{"formula": "rhombohedral Ca₃N₂ (calcium nitride)", "sg": "R-3c", "case": "bismuth incorporated on the calcium sublattice, substitution level 1/18", "observed": "undoped Ca3N2 (α, anti-bixbyite, Ia-3): band gap 1.55 eV", "xc": "r2SCAN meta-GGA", "calculated largest E_g near the Fermi energy [eV]": 0.418, "calculated gap between the highest occupied and lowest unoccupied levels [eV]": 0.418}
{"formula": "trigonal LuCa₁₁Sr₆As₁₂", "sg": "P31m", "xc": "MS-PBEl", "calculated largest E_g near the Fermi energy [eV]": 1.848, "calculated gap between the highest occupied and lowest unoccupied levels [eV]": 0.000}
{"formula": "6H-Ta₂Ba₄O₉", "sg": "P6₃/m", "case": "phosphorus incorporated on the oxygen sublattice (4-fold site), substitution level 1/18", "xc": "HSEsol", "calculated largest E_g near the Fermi energy [eV]": 2.029, "calculated gap between the highest occupied and lowest unoccupied levels [eV]": 1.331, "M_tot per cell [μB]": 1}
{"formula": "monoclinic SnCaK₂O₄", "sg": "P2/m", "xc": "r2SCAN meta-GGA", "calculated largest E_g near the Fermi energy [eV]": 2.697, "calculated gap between the highest occupied and lowest unoccupied levels [eV]": 2.697}
{"formula": "trigonal Zn₃MgSe₃Te", "sg": "P3m1", "case": "neutral tellurium antisite on the selenium site (next to 1 Mg and 3 Zn), 32 atoms/cell", "xc": "r2SCAN0", "calculated largest E_g near the Fermi energy [eV]": 2.595, "calculated gap between the highest occupied and lowest unoccupied levels [eV]": 2.595}
{"formula": "triclinic Nb₄VO₁₂", "sg": "P1", "case": "molybdenum incorporated on the niobium sublattice (site 2 of 4), substitution level 1/8", "xc": "PBE0-1/3", "calculated largest E_g near the Fermi energy [eV]": 4.009, "calculated gap between the highest occupied and lowest unoccupied levels [eV]": 4.009, "M_tot per cell [μB]": 3, "max. atomic spin moment m_s [μB]": 1.610}
{"formula": "CdI2-type nickel dioxide", "case": "palladium incorporated on the nickel sublattice, substitution level 1/18", "xc": "r2SCAN+D3(BJ)", "calculated largest E_g near the Fermi energy [eV]": 1.255, "calculated gap between the highest occupied and lowest unoccupied levels [eV]": 1.255}
{"formula": "CaGa4O7", "sg": "C2/c", "case": "P substituting for O (site 1 of 4), 1 in 14", "xc": "MS-B86bl", "remark": "doubtful: the k-mesh, or the interpolation on it, may be too coarse", "calculated largest E_g near the Fermi energy [eV]": 0.325}
{"formula": "monoclinic Al₂Ga₃As₅", "sg": "Cm", "case": "phosphorus incorporated on the arsenic sublattice (site 1 of 5), substitution level 1/15", "observed": "Al0.40Ga0.60As (alloy, F-43m): band gap 1.92 eV (film, 296 K, band-edge photoluminescence peak energy, composition by AES)", "xc": "GW (G₀W₀@PBE)", "calculated largest E_g near the Fermi energy [eV]": 1.732, "calculated gap between the highest occupied and lowest unoccupied levels [eV]": 1.732}
{"formula": "monoclinic AlSCl", "sg": "C2/m", "xc": "HSE06+D3(BJ)", "calculated largest E_g near the Fermi energy [eV]": 4.928, "calculated gap between the highest occupied and lowest unoccupied levels [eV]": 4.928}
{"formula": "rhombohedral In₂CaAs₂O₇", "sg": "R32", "case": "bismuth incorporated on the arsenic sublattice, substitution level 1/6", "xc": "HSE06 hybrid DFT", "calculated largest E_g near the Fermi energy [eV]": 4.001, "calculated gap between the highest occupied and lowest unoccupied levels [eV]": 4.001}
{"formula": "In7GaP8", "sg": "Fmm2", "case": "Cd substituting for In (site 1 of 3), 1 in 14", "xc": "HSE06 hybrid DFT", "calculated largest E_g near the Fermi energy [eV]": 1.424, "calculated gap between the highest occupied and lowest unoccupied levels [eV]": 0.000}
{"formula": "wurtzite InN", "sg": "P63mc", "case": "Y substituting for In, 1 in 24", "observed": "undoped InN (wurtzite, P63mc): band gap 0.7 eV (298 K, approximate)", "xc": "M05-2X", "calculated largest E_g near the Fermi energy [eV]": 3.974, "calculated gap between the highest occupied and lowest unoccupied levels [eV]": 3.974}
{"formula": "α-gallium(III) oxide", "sg": "R-3c", "case": "copper incorporated on the gallium sublattice, substitution level 1/16", "observed": "undoped Ga2O3 (α, corundum, R-3c): band gap 5.1 eV", "xc": "DD-RSH-CAM", "remark": "doubtful", "calculated largest E_g near the Fermi energy [eV]": 5.230}
{"formula": "In5Al2NP6", "sg": "Cm", "xc": "HSE06 hybrid DFT", "calculated largest E_g near the Fermi energy [eV]": 1.058, "calculated gap between the highest occupied and lowest unoccupied levels [eV]": 1.058}
{"formula": "Cu2ZnSnSe4", "sg": "I-42m", "case": "O substituting for Se, 1 in 16", "observed": "undoped Cu2ZnSnSe4 (kesterite): band gap 1.0 eV (direct)", "xc": "HISS", "calculated largest E_g near the Fermi energy [eV]": 0.783, "calculated gap between the highest occupied and lowest unoccupied levels [eV]": 0.783}